Computed values

We ran DFT-PBEsol on ordered Ta₀.₅Nb₀.₅P in No. 44 (+3% isotropic strain within the (100) plane) and found that its lattice constant a is 3.227 Å, its b-axis length is 3.420 Å, its c-axis lattice parameter is 11.63 Å, its ρ_calc is 8.685 g/cm^3, its average distance from each atom to its closest neighbor is 2.541 Å and its shortest P–neighbor distance in the first coordination shell is 2.537 Å.

We ran DFT-PBE on B11 TiCu (at 1.5 GPa) and found that its lattice constant a is 3.111 Å, its c-axis lattice parameter is 5.905 Å, its ρ_calc is 6.475 g/cm^3, its average distance from each atom to its closest neighbor is 2.596 Å, its shortest Ti–neighbor distance in the first coordination shell is 2.635 Å and its longest Ti–X distance (X = first-shell neighbor) is 3.150 Å. In experiments on TiCu (amorphous) at ambient pressure, the density is 6.25 g/cm³. In experiments on TiCu (γ, B11, P4/nmm) at ambient pressure, a = 3.107, c = 5.919 Å.

When ordered WGe₀.₅Si₁.₅ in No. 38 is calculated with DFT-PBEsol, the lattice constant a is 4.563 Å, the b-axis length is 4.567 Å, the c-axis lattice parameter is 7.904 Å, the ρ_calc is 10.58 g/cm^3, the average distance from each atom to its closest neighbor is 2.607 Å and the shortest W–neighbor distance in the first coordination shell is 2.606 Å.

When CdCl2-type CoCl₂ (-1.5% isotropic strain within the (0001) plane) is calculated with rev-vdW-DF2, the lattice constant a is 3.425 Å, the c-axis lattice parameter is 17.30 Å, the ρ_calc is 3.680 g/cm^3, the average distance from each atom to its closest neighbor is 2.403 Å, the shortest Cl–neighbor distance in the first coordination shell is 2.403 Å and the longest Cl–X distance (X = first-shell neighbor) is 2.403 Å. As measured, unstrained CoCl2 (C19, R-3m) has a = 3.56, c = 17.44 Å. As measured, unstrained CoCl2 (hexagonal, R-3m) has a density of 3.36 g/cm³ (298 K).